DFT results

Compound & Space group & Case & Theory & Remark & Result \\
\hline
Ga2Al2BAs5 & R3m, #160 & (11-20) slab, 7.8 Å thick & WC & - & ionization energy 5.07 eV \\
CaCu6Sb4 & P3, #143 & neutral point defect V_{Cu} (7-fold site), simulation box of 33 atoms & r2SCAN & - & density of states within about 0.4 eV of the Fermi level 0.355 states/eV per atom \\
BaInP & Pnma, #62 & (100) slab, 7.6 Å thick & PBEsol & doubtful & density of states within about 0.2 eV of the Fermi level 0.349 states/eV per atom \\
BaRuV2O8 & P-3m1 & (10-10) surface, 9.5 Å film & PBEsol+DMFT & - & calculated band gap 0.00 eV \\
Ta2Mo & P4/mmm, #123 & - & HISS & - & density of states within about 0.4 eV of the Fermi level 0.746 states/eV per atom \\
K2NaNbO4 & I-4, #82 & - & PBEsol & - & electron effective mass 0.64 electron masses \\
K2NiF4-type calcium orthosilicate & - & point defect Au_{Si}, 1-in-5 replacement & HSE06 & - & lattice constant a 3.677 Å; lattice constant c 11.60 Å; mean distance from the doped site to its 6 nearest neighbours 2.014 Å; change in volume per atom 6.038 % \\
CsTbS2 & R-3m, #166 & (11-20) slab, 6.1 Å thick & PBEsol & - & largest spin moment on one atom 5.893 μB \\
Ta3Ru2Al & P4/mmm & - & SevenNet-l3i5 (machine-learned potential) & - & formation energy -0.30 eV per atom \\
NbSn2S6 & - & neutral point defect V_{Nb} in a sheet, vs. pure elements, 36 atoms/cell & SOGGA & doubtful: it includes the strain energy of another functional's geometry & formation energy 7.35 eV \\
scheelite-type sodium rhenate(VII) & - & (101) slab, 9.8 Å thick & PBEsol & - & ionization energy 7.13 eV \\
ZrTi5 & P-62m & - & HSE06 & - & calculated band gap 0.00 eV \\